First-principles data

GePb$_2$ [I$\bar{4}$m2, #119] was studied in LDA, where its volume equals 31.9 Å³ per atom.
CaPd$_2$Si$_2$ [I4/mmm, #139] was studied in MACE-MPA-0 (machine-learned potential), where its volume equals 17.7 Å³ per atom.